DFT results

## GaIn₂BiS₆ (P2₁/m, #11), Mg incorporated on the Ga sublattice, at the allowed chemical potentials that minimize its formation energy
r2SCAN+rVV10 with HSE06 band edges results
midgap formation energy: 0.62 eV